Computed values

## Σ5 (310)[001] symmetric tilt coincidence-site-lattice boundary in CsCl-type RuAl with Sn occupying the Al site, solute replacing Al at 2.6 Å from the GB plane, coverage of 1 atom per 0.84 nm²
DFT (r2SCAN) results
remark: not checked against measurements
solute binding energy relative to a substitutional site in bulk RuAl, negative if bound: 0.15 eV

## Si2N2O [Cmc21], Zn on Si's site, charge -1, spin 1/2, about C1 symmetry, nucleus: Si with 1 O at 1.62 Å and 3 N at 1.71 to 1.73 Å, 1.73 Å from the atom with the most spin, the lower in isotropic coupling's size of 2 such
hybrid DFT (HSE06) results
site spin magnetisation (Voronoi-cell integration): 0.005 electrons
l = 0 projected spin population in the atom's PAW sphere: -0.003 electrons
p contribution to the site's PAW-sphere spin magnetisation: -0.007 electrons
d contribution to the site's PAW-sphere spin magnetisation: 0.007 electrons

## borophosphosilicate glass with three B and two P to 14 Si (modelled as Si28B6P4O75), one NO molecule, at one cell's lowest site, centred 3 Å from the nearest atom of the undisturbed glass, closest contact O to O 2.86 Å
r²SCAN on r²SCAN+rVV10 geometries results
remark: not checked against measurements; the glass is a bond-switching model; the search can miss sites where the gas takes an electron or reacts
solution energy (relative to the free gas, negative if bound): -0.15 eV

## one Sn atom on free-standing monolayer 1H-WSe2 with two neighbouring Se vacancies in the upper face, where it lands from above, in a periodic sheet of 79 atoms
HSE06+rVV10 on r²SCAN+rVV10 geometries results
HOMO energy relative to the vacuum level on the atom's side: -5.29 eV
LUMO energy referenced to vacuum at the atom-bearing face: -4.43 eV